DFT results

| Formula | Functional | Remark | Dissociation energy at 0 K [eV] |
|---|---|---|---|
| breakup of free WCl5(OH)⁺ into the OH⁺ fragment ion and its neutral partner WCl5 | ωB97M-V//ωB97X-D3(BJ) | not checked against measurements | 5.77 |